Calculated properties

compound & system & functional & remark & energy of formation of a Cu vacancy [eV] & Cu self-interstitial atom formation energy [eV] \\
\hline
Cu self-diffusion along the coincidence interface of Cu(111) with Si-terminated 3C-SiC(111) & 13:9 coincidence cell, rotation angle 13.9°, SiC strained by -1.4% and -1.4% & PBEsol & the same calculation in r2SCAN missed its lab check; an idealized interface & 1.10 & 2.27 \\
Cu self-diffusion along the coincidence interface of Cu(111) with N-terminated TiN(111) & 4:3 coincidence cell, rotation angle 30°, TiN strained by -2.4% and -2.4% & PBEsol & the same calculation in r2SCAN missed its lab check; an idealized interface; may depend on the cell's width & 0.46 & 2.58 \\